We ran r2SCAN meta-GGA on U2RuC2 (I4/mmm, no. 139) and found that its shear modulus is 51 GPa and its modulus of elasticity in tension is 140 GPa.
When Ba3TiIrO7 (Cmcm, no. 63) is calculated with r2SCAN meta-GGA, the shear modulus is 64 GPa and the modulus of elasticity in tension is 165 GPa.